DFT results

Crystal & Case & Method & Remark & Initial-state Ga 1s binding energy relative to the average for gallium in the defect-free film [eV] & ΔE$_B$(Ga 1s, initial state) with respect to the same site in the defect-free cell [eV] \\
\hline
InGaZnO$_4$ (amorphous) & Ga atom (bonded to 4 O; 3.11 Å from the defect) at an O vacancy holding two H (charge +2; as one H on metal and a hydroxyl; the missing O was bonded to 3 In and 1 Zn; nearest metals Zn at 1.7 Å, In at 2.2 Å, In at 2.3 Å, In at 2.5 Å and Zn at 3.0 Å) & r2SCAN meta-GGA & not checked against measurements; a learned potential made the glass; without the cell's charged background, about 0.2 eV higher per unit of positive charge; with the core hole its sign may differ & 0.02 & 0.03 \\